DFT results

Calculations on the Ru2PAs (010) surface (space group Pmc21) (6.5 Å thin film) with DFT-PBE yield an E_vac − EF of 4.17 eV.
With HSE06@PBE, we obtain for the wolframite-type ZnWO4 (001) surface (7.5 Å thin film) an electron affinity (EA) of 4.25 eV.
With DFT-PBEsol, we obtain for a sheet of SnS2 a calculated largest spacing between adjacent energy levels near the Fermi level of 1.512 eV and a calculated E_LUMO − E_HOMO of 1.512 eV.
Calculations on the Sc2InN3 (110) surface (space group I4/mmm) (9.2 Å thin film) with DFT-PBEsol (remark: doubtful: it includes the strain energy of another functional's geometry) yield a surface energy σ of 1.15 J/m^2.
With HSE06@PBE, we obtain for the zincblende SiGe (110) surface (d_slab = 7.9 Å, hydrogen termination) a calculated VBM–CBM gap of 1.87 eV. As measured, Si0.5Ge0.5 (alloy, amorphous) has an optical gap of 1.43 eV (film, hydrogenated a-Si,Ge:H, about 50 at.% Ge, magnetron sputtered, Tauc plot).
Calculations on the AgCuAs2S2 (100) surface (space group Pmn21) (5.8 Å thin film) with DFT-PBE yield a calculated VBM–CBM gap of 1.08 eV.
Calculations on the monoclinic HfO2 (010) surface (space group P21/c) (10.4 Å thin film) with PW91 (remark: doubtful: it includes the strain energy of another functional's geometry) yield a surface energy σ of 2.46 J/m^2.
Calculations on a neutral Nb vacancy in TaNbS2Te2 (space group P-6m2) (24-atom cell) with r2SCAN+D3(BJ)-ATM (remark: doubtful) yield an electronic density of states near the Fermi level (within about 0.4 eV) of 0.523 states/eV per atom.
Calculations on the GaAl3N4 (11-20) surface (space group P3m1) (6.3 Å thin film) with DFT-PBE yield an ionisation energy of 5.80 eV.
With DFT-PBEsol, we obtain for HfZrO4 (space group P21) an average distance from Zr to its 7 nearest neighbors of 2.151 Å.
With r2SCAN+rVV10, we obtain for a sheet of NbWS4 (space group Cm) (2 layers) an electronic density of states near the Fermi level (within about 0.2 eV) of 0.406 states/eV per atom.
With DFT-r2SCAN, we obtain for the V(Ni)^{×} defect in CoNiCuAl (space group I-4m2) (32-atom host supercell, chemical potentials taken from the elemental phases) (remark: doubtful: it includes the strain energy of another functional's geometry) a ΔEf of 0.95 eV.
With DFT-r2SCAN, we obtain for a thin film exposing the (11-20) face of CaSi2 (≈8-Å-thick layer) an E_vac − EF of 3.87 eV.
Calculations on filled skutterudite LaFe4P12 with DFT-PBE (remark: doubtful) yield an electronic density of states near the Fermi level (within about 0.4 eV) of 0.302 states/eV per atom.
With DFT-PBEsol, we obtain for the V(P)^{×} defect in Ga2NP (space group R3m) (supercell of 28 atoms) a mean radial displacement of the defect's first coordination shell (positive outward) of -0.218 Å and a maximum host-atom displacement of 0.395 Å.
With DFT-PBEsol, we obtain for Cs2AgInBr2Cl4 (space group I4/mmm) a calculated VBM–CBM gap of 0.42 eV.